PBEsol run on rhombohedral Pb3CdTe4 (R-3m) finished: volume per atom = 31.7 Å3/atom
PBEsol run on monoclinic Ni6CuAgSnPb11 (Pm) finished: volume per atom = 21.4 Å3/atom
r2SCAN run on tetragonal W5MoAl2 (P-4m2) finished: volume per atom = 15.3 Å3/atom
r2SCAN run on Ti4MnCo5 (P4/mmm) finished: volume per atom = 13.1 Å3/atom